Calculated properties

| Formula | Space group | Case | Functional | Remark | Result | measured |
|---|---|---|---|---|---|---|
| ferroelectric LiNbO3 | R3c, No. 161 | magnesium atom occupying a lithium lattice site, 1 of 8 replaced | GGA-PBE | doubtful | net spin moment of the cell 0.333 μB; largest spin moment on one atom 0.080 μB | - |
| Zr3C2 | R-3c, No. 167 | hafnium atom occupying a zirconium lattice site, doped with 16.7% hafnium | DFT-LDA | - | density of states within about 0.4 eV of the Fermi level 0.593 states/eV per atom | - |
| α-CsCl | Pm-3m | - | GGA-PBE | - | computed band gap 5.13 eV | band gap = 8.2 eV |
| B19 WIr(100) slab | - | thickness t = 13.3 Å | GGA-PBEsol | - | computed band gap 0.00 eV | - |